PBEsol+DMFT gives the Y$_2$Ni$_2$Se(11$\bar{2}$0) surface (R$\bar{3}$m, rhombohedral) (7.8 Å film) a maximum PM-phase persistent d-shell moment of 0.094 Bohr magnetons, a largest unscreened (instantaneous) d-shell local moment of 1.016 Bohr magnetons and a QP mass enhancement of 1.230.
PBEsol+DMFT gives CaMnGe$_2$O$_7$ (C2, monoclinic) a maximum PM-phase persistent d-shell moment of 2.973 Bohr magnetons and a largest unscreened (instantaneous) d-shell local moment of 3.164 Bohr magnetons.
PBEsol+DMFT predicts that PbPdF$_4$ (I4/mcm, tetragonal) (remark: doubtful: the run may have ended in a false, metastable or unconverged electronic or spin state) has a maximum PM-phase persistent d-shell moment of 1.835 Bohr magnetons and a largest unscreened (instantaneous) d-shell local moment of 1.877 Bohr magnetons.
PBEsol+DMFT predicts that a Ni-on-S substitution (Ni$_{\mathrm{S}}$) in GaS (R$\bar{3}$m, rhombohedral) (1 in 14) has a maximum PM-phase persistent d-shell moment of 0.004 Bohr magnetons and a largest unscreened (instantaneous) d-shell local moment of 0.593 Bohr magnetons.
PBEsol+DMFT gives TiFeSi (P$\bar{6}$2m, hexagonal) a maximum PM-phase persistent d-shell moment of 0.717 Bohr magnetons and a largest unscreened (instantaneous) d-shell local moment of 1.812 Bohr magnetons.
PBEsol+DMFT predicts that a Zr-on-Mn substitution (Zr$_{\mathrm{Mn}}$) in MnGaGe (P4/nmm, tetragonal) (12.5% Zr) has a maximum PM-phase persistent d-shell moment of 2.648 Bohr magnetons and a largest unscreened (instantaneous) d-shell local moment of 3.056 Bohr magnetons.
PBEsol+DMFT gives neutral interstitial H (H$_{\mathrm{i}}$) in GdCu$_2$O$_4$ (I4$_1$/a, tetragonal) (28-atom cell) a maximum PM-phase persistent d-shell moment of 0.693 Bohr magnetons and a largest unscreened (instantaneous) d-shell local moment of 0.918 Bohr magnetons.
PBEsol+DMFT predicts that NbMo$_3$Se$_4$Te$_4$ (P3m1, trigonal) has a maximum PM-phase persistent d-shell moment of 0.254 Bohr magnetons and a largest unscreened (instantaneous) d-shell local moment of 1.790 Bohr magnetons.